Calculated properties

1. ZnCuSr [No. 189]: DFT-PBEsol cell volume per atom 21 Å3/atom